DFT results

tetragonal Rh<sub>14</sub>FeCr (P4/mmm) | vdW-DF-C09 | density of electronic states g(E) within roughly 0.4 eV on either side of the Fermi level: 1.293 states/eV per atom | spin polarization around the Fermi energy: 7.70 % | largest on-site spin moment: 2.874 μB
tetragonal Al<sub>5</sub>NiCo<sub>4</sub>(101) (P4/mmm), 11.0 Å film | SevenNet-0 (machine-learned potential) | surface energy per unit area: 2.4 J m⁻²
Ga4SeS3 (C2/m), sheet, 1 layer | r2SCAN+D3(BJ) | E<sub>vac</sub> − E<sub>VBM</sub>: 6.3 eV
tetragonal Pt<sub>5</sub>MgP (P4/mmm) | LDA | density of electronic states g(E) within roughly 0.4 eV on either side of the Fermi level: 0.419 states/eV per atom
Zn5IrPd10 (Immm) | r2SCAN | volume per atom: 14 Å³ per atom
triclinic Zn<sub>2</sub>Cd<sub>5</sub>Se<sub>3</sub>Te<sub>4</sub> (P1), neutral tellurium vacancy (site 1 of 4), 28-atom cell, from the pure elements | optB88-vdW (remark: doubtful: it includes the strain energy of another functional's geometry) | ΔE<sub>f</sub>: 1.6 eV
Zr2CuSi4 (Cmcm), (001) surface, 7.3 Å film | HSE06 | theoretical band gap: 0.0 eV
tetragonal Sc<sub>4</sub>SiS<sub>3</sub> (I4/mmm), tellurium atom occupying a sulfur lattice site (site 1 of 2), 1 in 12 | SCAN+rVV10 | density of electronic states g(E) within roughly 0.4 eV on either side of the Fermi level: 0.370 states/eV per atom